According to GGA-PBEsol, Zn2Ni2Ge (P-3m1) (remark: without LO-TO splitting) has an ω_max(Γ) of 275 cm⁻¹. At the GGA-PBEsol level, PtMoVTi (F-43m) shows a bulk modulus K of 231 GPa. At the LDA+U level, Ga2Ag3Dy (P6/mmm) (at the lattice parameters of DyCu3Ga2) (remark: doubtful: the cells may be in different spin or electronic states, so their differences needn't come from the stated change) shows a magnetization M of 0.87 Bohr magnetons per atom. According to GGA-PBEsol, KLiMgTe2 (I-4m2) has an elastic constant C13 of 9.74 GPa, an elastic constant C33 of 36.22 GPa, an elastic constant C44 of 3.08 GPa and a Poisson's ratio (Hill) of 0.326. According to r²SCAN, Ga3InP3Sb (P3m1) ((11-20) plane strained biaxially by +1.6%) (remark: without LO-TO splitting) has an ω_max(Γ) of 352 cm⁻¹. At the r²SCAN level, IrRbS2 (R3m) shows a hole conductivity effective mass (directional harmonic mean) of 0.969 mₑ. At the r²SCAN level, Cu3NiLa2 (Pmm2) shows a λe-ph of 0.643 and an electron mean free path (EMFP) at 300 K of 3.914 nm. At the GGA-PBEsol level, VMn2O4 (C2/m) (remark: not the ground state) shows a Voigt–Reuss–Hill shear modulus of 32.52 GPa, an E_Hill of 91.18 GPa, a largest local spin magnetic moment μ_spin of 3.822 μ_B, a Poisson's ratio (Hill) of 0.402, a polycrystalline longitudinal sound velocity of 6.610 km/s and a transverse elastic wave velocity in the polycrystal of 2.678 km/s. Measurements on Cu2SiS3 (high-temperature form, Cmc21) find a = 3.684, c = 6.004 Å (298 K, on the paper's own axes). Measurements on unstrained Cu2SiS3 (high-temperature form, Cmc21) find a density of 3.81 g/cm³. At the r²SCAN level, Cu2SiS3 (Cmc21) ((010) plane strained biaxially by +0.75%) shows an a of 10.99 angstrom, a unit cell dimension b of 6.315 angstrom, a length of lattice vector c of 6.087 angstrom, a mass per unit volume of 3.951 g/cm3, an avg. NN distance rNN of 2.176 angstrom and a shortest bond length from Cu to its first coordination sphere of 2.276 angstrom. According to optB88-vdW, TiHf2Se6 (R-3) (remark: doubtful: it includes the strain energy of another functional's geometry) has a formation energy from the elements of -1.36 eV atom⁻¹. According to GGA-PBEsol, GaMg2SbN4 (Pmn21) has an electron band mass of 0.17 mₑ. At the GGA-PBEsol level, YAuOSe (P4/nmm) shows a computed lowest direct bandgap of 0.398 eV.